Calculated properties

Si on Ga's site near the interface of amorphous SiO2 on amorphous InGaZnO4, 1.8 Å into the amorphous InGaZnO4 from interface 2, at a site bonded to 5 O by TASK (remark: one site in one model; shallow levels aren't counted) → charge state stable throughout the band gap of amorphous InGaZnO4 1 e
Ti replacing Ga near the interface of an amorphous HfO2 layer on amorphous InGaZnO4, d_int = 2.9 Å (in a-InGaZnO4, from interface #1) by TASK (remark: one site in one model; shallow levels aren't counted) → charge state stable throughout the band gap of amorphous InGaZnO4 1 e